Computed values

With DD-PBE0, we obtain for S3 Sc2 [Fddd, no. 70] a calculated direct gap Eg,dir of 1.995 eV. As measured, it has a band gap of 2.8 eV.

Calculations on C5 Fe1 O5 [C2/c, no. 15] (under 1 GPa pressure) with M11-L yield a calculated direct gap Eg,dir of 3.335 eV.